Calculated properties

With DFT-r2SCAN, we obtain for Ni8MnZr3 (R3m) a site-projected magnetic moment of Mn of 3.94 Bohr magnetons.
Calculations on Am2ON (R-3m) with DFT-r2SCAN yield a site-projected magnetic moment of Am of 5.85 Bohr magnetons, a site-projected magnetic moment of O of -0.11 Bohr magnetons and a site-projected magnetic moment of N of -0.31 Bohr magnetons.
With r2SCAN+U, we obtain for Pd2CoK2O6 (C2/m) a site-projected magnetic moment of Co of 2.61 Bohr magnetons.
With r2SCAN+rVV10, we obtain for RuEuB (P4/nmm) a site-projected magnetic moment of Eu of 6.91 Bohr magnetons.
With r2SCAN+rVV10, we obtain for PaCeSr2P4 (P2/m) a site-projected magnetic moment of Ce of 0.84 Bohr magnetons and a site-projected magnetic moment of Pa of 0.03 Bohr magnetons.
With r2SCAN+U, we obtain for PuURb2O6 (Fm-3m) a site-projected magnetic moment of U of 0.04 Bohr magnetons and a site-projected magnetic moment of Pu of 3.57 Bohr magnetons.
Calculations on TaCo2Ni (R-3m) with DFT-r2SCAN yield a site-projected magnetic moment of Co of 0.70 Bohr magnetons and a site-projected magnetic moment of Ni of 0.04 Bohr magnetons.
With r2SCAN+rVV10, we obtain for PuCe3Rb4S8 (R-3m) a site-projected magnetic moment of Ce of 1.00 Bohr magnetons and a site-projected magnetic moment of Pu of 4.75 Bohr magnetons.